According to LAK on r2SCAN geometries, an O atom (bonded to 1 In and 2 Zn; to 2 In and 2 Zn without the defect; 3.22 Å from the defect) at interstitial H (charge -1; as a hydroxyl; nearest metals Zn at 2.4 Å, Zn at 2.5 Å, In at 2.7 Å, In at 2.8 Å and In at 3.0 Å) in amorphous oxide of In and Zn in the atomic ratio 2:1 (remark: such values missed their lab check; a learned potential made the glass; metals trap two of the electrons, and in HSE06 such forms are almost never as stable as charge +1; includes a lasting rearrangement of the glass; the sign means little, as η is near 1) has a nuclear quadrupole coupling constant C_Q of ¹⁷O of 1.58 MHz.
At the harmonic transition-state theory on RPBE//rev-vdW-DF2 level, CoH(PF3)* dissociation to Co(PF3)* + H* on the CoSi2(110) surface exposing both Co and Si shows a 200 °C forward rate constant, log10(k/s⁻¹) of 12.6, a 300 °C forward rate constant, log10(k/s⁻¹) of 12.7, a 400 °C forward rate constant, log10(k/s⁻¹) of 12.7 and a log10 of the site-normalized backward rate constant in s⁻¹ at unit coverages, 300 °C of 6.9.
At the LAK ΔSCF on r2SCAN geometries level, an added N atom (bonded to 1 Si at 1.74 Å and 3 Mo at 2.14 Å; 1.5 Å outside the electrode's outer plane) at N on O's site (1.5 Å outside the electrode's outer plane) in a stack of amorphous SiO2 between Mo(110) electrodes with 1.8 more O per nm² (remark: atoms' shifts narrowly missed their lab check; one small model of the interface; the stack has a lower, rebuilt form; the oxide's binding energies are probably too high) shows a N 1s BE (vs. EF, calibrated to one measured line) of 396.90 eV.
At the harmonic transition-state theory on rev-vdW-DF2 level, the surface reaction CH3(a) → CH2(a) + H(a) on Ir(211) with CH3 preadsorbed at 8.2 nm⁻² (in-plane cell area 1.09 nm²) (remark: this method missed its lab check on clean surfaces' barriers; the layer rearranges into a higher form than its reference, and a lower one may exist; the barrier may be too high, as the path starts above the reactants' lowest state) shows a log10 of the site-normalized backward rate constant in s⁻¹ at unit coverages, 300 °C of 7.3.
At the DFT (LDA) level, cation-codoped polar orthorhombic HfO2 containing Al (6.25% of cation sites) and Mo (3.12% of cation sites) (0 GPa, Hf29Al2MoO64 quasirandom supercell, single configuration, single domain, 1-axis on the long axis, 3-axis on the polarization vector as defined from cubic fluorite) (remark: not checked against measurements) shows a piezoelectric strain coefficient d33,f of a laterally clamped film, along c of -4.31 pm/V.
According to PBEsol ΔSCF on r2SCAN+rVV10 geometries, a surface O atom (bonded to H and 2 Ga; level with the adsorbate-free surface's top heavy atom) beside the adsorbed product of the step H2O → OH* + H* (H2O dissociates at a bond to H) on bare β-Ga2O3 (010) surface (surface coverage 0.73 nm⁻²) (remark: its lab check passed, but had no case like this; the surface is metastable, as it has a lower form; the product may have lower forms) has a binding energy Eb of the oxygen 1s level with respect to the vacuum level of the surface without adsorbates (calibrated to one measured line) of 538.56 eV and an oxygen 1s core-electron binding energy shift (ΔCEBE) from the same level in the substrate of 2.14 eV.
At the hybrid DFT (HSE06) level, a nitrogen atom occupying an oxygen lattice site neighboring the hydrogen interstitial (N_O–H_i) in cubic indium oxide (spin magnetic moments of 0 and 1 μB in charge states +2 and +1, respectively, metastable in charge state +2) (remark: one charge is never the lowest (negative U); a lower electronic state was found; from an extrapolated curve; such values missed their lab check) shows a relaxation energy in charge state +1, from the equilibrium geometry of charge state +2 of 3.39 eV.
According to LAK on r2SCAN geometries, an In atom (bonded to 6 O; 2.59 Å from the defect) at interstitial H (charge -1; as a hydroxyl; nearest metals In at 2.5 Å, In at 2.6 Å, Zn at 2.6 Å, Zn at 2.7 Å and Zn at 2.7 Å) in amorphous indium gallium zinc oxide with an atomic ratio of In:Ga:Zn = 3:1:2 (remark: such values missed their lab check, which had only other elements; a learned potential made the glass; metals trap two of the electrons, and in HSE06 such forms are almost never as stable as charge +1; includes a lasting rearrangement of the glass) has a nuclear quadrupole interaction constant C_Q(¹¹⁵In) of -196 MHz.
At the r2SCAN+rVV10 level, B2H6 adsorbed on amorphous HfO2 with 6.7 F per nm² (molecularly adsorbed at 0.84 per nm²) (remark: one small patch, and a learned potential made the glass; the surface is metastable, as it has a lower form) shows a net atoms-in-molecules (Bader) charge on the adsorbate of 0.03 e and a vacuum level shift upon adsorption of -0.29 eV.
According to hybrid DFT (HSE06), Ti on Ga's site with added H near the interface of amorphous Al2O3 on β-Ga2O3(-201) (2.3 Å into the β-Ga2O3 from interface 1) (remark: one site in one model; one charge is only metastable; its depth differs with its charge; not checked against measurements) has a (+1/0) charge transition level above the VBM of β-Ga2O3 of 4.82 eV and a (+1/-1) charge transition level above the VBM of β-Ga2O3 of 4.43 eV.
At the DFT (r2SCAN) level, an O atom (bonded to 2 In and 1 Ga; 3.53 Å from the defect) at an O vacancy (charge +2; the missing O was bonded to 1 In and 3 Zn; nearest metals Zn at 1.9 Å, Zn at 2.4 Å, Zn at 2.4 Å, In at 2.6 Å and Zn at 3.1 Å) in amorphous indium gallium zinc oxide with an atomic ratio of In:Ga:Zn = 2:1:2 (remark: not checked against measurements; a learned potential made the glass; without the cell's charged background, about 0.2 eV higher per unit of positive charge; with the core hole its sign may differ) shows an initial-state O 1s core-level shift (CLS) from the mean O binding energy in the defect-free film of 0.52 eV and an initial-state O 1s core-level binding energy shift relative to the same atom in the defect-free structure of 0.44 eV.
According to binary-encounter-Bethe (BEB) theory on G0W0 levels//ωB97X-D3(BJ), gaseous SiEt4 (name: tetraethylsilane) (remark: not checked against measurements) has a ⟨σ_ion v⟩ for Maxwellian electrons at kT_e = 2 eV of 5.7e-16 m³/s, a ⟨σ_ion v⟩ for Maxwellian electrons at kT_e = 3 eV of 5.2e-15 m³/s, a ⟨σ_ion v⟩ for Maxwellian electrons at kT_e = 5 eV of 3.6e-14 m³/s and a ⟨σ_ion v⟩ for Maxwellian electrons at kT_e = 10 eV of 2e-13 m³/s.
According to PBE0-D3(BJ)/SMD//B3LYP-D4, the aqueous cleavage of the Si-Si bond of Si(OH)3-Si(GeH3)3 (a cluster model of SiGe) by HF2⁻ (3 further explicit waters, etchant at 1 mol/L, associative path) (remark: this method missed its lab check; the change with temperature is unreliable) has a log10 of the Eyring rate constant per bond (s⁻¹) at 80 °C and 1 M etchant of 3.1.
At the PBE0-D3(BJ)/SMD//B3LYP-D4 level, the breaking of the Sc-O bond in a cluster model of Sc2O3, Sc(OH)F(H2O)-OSc(OH)2(H2O), by aqueous H2O2 along a pathway that preserves the latter's O-O bond (3 addl. explicit H2O, 1 M etchant, alt. path (not lowest found), ligand association at the metal first) (remark: this method missed its lab check; a structure keeps a stray imaginary mode; the metal has fewer neighbors than in many solids, so may react far more easily than its film; the metal may hold too few waters; ωB97M-V's barriers on metals are below measured ones; forms with a further bridge, which can be much lower, were left out) shows a maximum Gibbs energy rise from the reactants or any minimum to a later transition state at 25 °C of 38.2 kJ mol⁻¹.
According to B3LYP-D4/C-PCM, the second transition state in the aqueous oxidation of the Ge-Ge bond of Ge(OH)2F-GeH3 (a cluster model of germanium) by H2O2 (3 further explicit waters, etchant at 1 mol/L, multistep oxidation; at this point: Ge-O forms, Ge-Ge breaks, O-O breaks and H transfer) has a Ge–Ge(leaving group) distance of 2.558 Å and a magnitude of the unstable-mode frequency of 498 cm^-1.
According to PBEsol ΔSCF on r2SCAN+rVV10 geometries, a Si atom (in I2Si; bonded to 2 I, and to 2 O of the surface) of the adsorbed product of the step O-H* + O-SiI3* → (O)2SiI2* + HI (earlier: SiI4 binds at O-H and loses I as HI) on OH-terminated amorphous SiO2 (4.1 OH nm⁻²) (surface coverage 0.69 nm⁻²) (remark: its lab check passed, but had no case like this; one small patch, and a learned potential made the glass; the surface is metastable, as it has a lower form; the product may have lower forms) has a binding energy Eb of the silicon 2p3/2 level with respect to the vacuum level of the surface without adsorbates (calibrated to one measured line) of 108.68 eV and a silicon 2p3/2 core-electron binding energy shift (ΔCEBE) from the same level in the substrate of 0.09 eV.
According to ωB97M-V/SMD//B3LYP-D4, the first-order saddle point in the aqueous H3O⁺ acid hydrolysis of the Al-N bond of the AlCl2(H2O)-NH2 cluster modelling AlN (3 further explicit waters, etchant at 1 mol/L, hydrolysis; at this point: Al-N breaks and H transfer) has a Wiberg index of the scissile Al–N bond to the leaving group of 0.11, an IAO net charge q(Al) of the central atom of 1.22 e and an IAO-derived partial atomic charge on the N being displaced of -0.84 e.
At the HSE06 ΔSCF on r2SCAN geometries level, a metal with a share of the trapped electrons at an O vacancy (charge 0) in amorphous indium gallium zinc oxide with an atomic ratio of In:Ga:Zn = 5:1:6 (remark: not checked against measurements; a learned potential made the glass; some sites may ionize in a larger cell; some sites include a lasting rearrangement of the glass) shows a site-averaged Ga 2p CLS (7 Ga sites, site BE minus mean Ga BE in the defect-free film) of -0.47 eV, a lowest Ga 2p chemical shift from the mean gallium binding energy in the defect-free film (7 sites where the atom is gallium) of -1.03 eV, an Eb(Ga 2p, highest of 7 Ga sites) − Eb(Ga 2p, defect-free film mean) of 0.03 eV, a 1σ spread of the Ga 2p core-level binding-energy shift over 7 sites where that atom is Ga of 0.31 eV, a site-averaged In 3d CLS (26 In sites, site BE minus mean In BE in the defect-free film) of -0.34 eV and a lowest In 3d chemical shift from the mean indium binding energy in the defect-free film (26 sites where the atom is indium) of -0.91 eV.
According to r2SCAN-D4/SMD//B3LYP-D4, the aqueous oxidation of the Si-Sn bond of SiH2(OH)-SnH3 (a cluster model of SiGeSn) by H2O2 (3 further explicit waters, etchant at 1 mol/L, multistep oxidation) (remark: this method missed its lab check; the change with temperature is unreliable) has a log10 of the Eyring rate constant per bond (s⁻¹) at 80 °C and 1 M etchant of 2.9.
According to hybrid DFT (HSE06), Ti migration by the vacancy mechanism in zinc-blende ZnS in F-43m (path: the lowest for long-range travel, on Zn's site, paired with a vacancy of Zn, charge 0) (remark: a rival form or path lies close; not checked against measurements) has a migration volume (positive if pressure raises the barrier) of 4.8 Å3, a strain derivative of the migration barrier for biaxial strain in the (001) plane (tensile positive), minimum over orientations of -45 meV/%, a rate of change of the diffusion barrier with equibiaxial tensile strain in the (001) plane, highest value over orientations of 35 meV/%, a min. dE_m/dε over orientations (uniaxial stress ∥ [110], tensile ε > 0) of -23 meV/% and a (∂Em/∂ε)_max over orientations, uniaxial stress along [110], tension positive of 43 meV/%.
According to r2SCAN with semicore states, an O atom (bonded to 2 In and 1 Ga at 1.83 to 2.12 Å) in amorphous In-Ga oxide (In:Ga = 2:1) (defect-free, quenched sample 6) (remark: such values missed their lab check; a learned potential made the glass) has a nuclear quadrupole coupling constant C_Q of ¹⁷O of 5.30 MHz.
According to r2SCAN with semicore states, an O atom (bonded to 1 In, 1 Ga and 1 Zn at 1.83 to 2.15 Å) in amorphous indium gallium zinc oxide with an atomic ratio of In:Ga:Zn = 1:4:1 (quenched, defect-free, sample ID 8) (remark: such values missed their lab check; a learned potential made the glass) has a nuclear quadrupole coupling constant C_Q of ¹⁷O of 5.03 MHz.
At the r2SCAN with semicore states level, an O atom (bonded to 1 In and 2 Ga at 1.87 to 2.17 Å) in amorphous indium gallium zinc oxide with an atomic ratio of In:Ga:Zn = 2:3:1 (quenched, defect-free, sample ID 4) (remark: such values missed their lab check; a learned potential made the glass) shows a nuclear quadrupole coupling constant C_Q of ¹⁷O of 4.55 MHz.
According to DFT (r2SCAN), an In atom (bonded to 5 O; 3.61 Å from the defect) at an O vacancy with one H 2.8 Å away (charge -1; as H on metal; the missing O was bonded to 2 Ga and 2 Zn; the metals nearest to the vacant site are Ga at 1.5 Å, Ga at 1.6 Å, Zn at 2.5 Å, Zn at 2.8 Å and Ga at 3.6 Å) in amorphous InGaZnO4 of low density (5.24 g/cm³) (remark: such values missed their lab check, which had only other elements; a learned potential made the glass; metals trap two of the electrons, and in HSE06 such forms are almost never as stable as charge +1; the sign means little, as η is near 1) has a nuclear quadrupole interaction constant C_Q(¹¹⁵In) of 142 MHz and a η (EFG) of 0.98.